Computed values

Al₄Ru₅Ce in C2/m, monoclinic by DFT (PBE) -> calculated density 8.45 g/cm³, energy above the convex hull of competing phases 26 meV/atom, energy of cohesion 5.74 eV per atom, DOS at the Fermi level 0.57 per eV per atom
MnO₄W in F-43m by DFT (PBE) -> calculated density 3.03 g/cm³, energy of cohesion 6.10 eV per atom [observed: MnO4W (huebnerite, P2/c): density 7.25 g/cm³]
tetragonal BiOI in P4/nmm, tetragonal by optB86b-vdW -> calculated density 7.89 g/cm³, energy above the convex hull of competing phases -57 meV/atom [observed: density 7.922 g/cm³ (tetragonal, 298 K)]
rhombohedral FeVO$_3$ in R32, rhombohedral by r2SCAN+U -> calculated density 5.05 g/cm³, energy above the convex hull of competing phases 26 meV/atom
Mg6Ni23 in Fm-3m by DFT (r2SCAN) -> calculated density 6.93 g/cm³, energy above the convex hull of competing phases 56 meV/atom, energy of cohesion 4.09 eV per atom, DOS at the Fermi level 0.98 per eV per atom
CsCo2H4 in F-43m by DFT (r2SCAN) -> calculated density 3.68 g/cm³, energy above the convex hull of competing phases 332 meV/atom, energy of cohesion 2.59 eV per atom
orthorhombic KNaTe$_5$ in Cmcm, orthorhombic by r2SCAN+rVV10 -> calculated density 4.76 g/cm³, energy above the convex hull of competing phases 53 meV/atom, energy of cohesion 2.61 eV per atom
orthorhombic BaHg$_3$Se$_4$ in I222, orthorhombic by r2SCAN+rVV10 -> calculated density 7.47 g/cm³, energy above the convex hull of competing phases 11 meV/atom, energy of cohesion 2.71 eV per atom